compound	symmetry	system	theory	change in total magnetic moment of the cell on adding one Cl atom [μB]
orthorhombic HfN$_5$Sc$_4$	#71	chlorine interstitial (Cl$_{i}$)	r2SCAN	0.00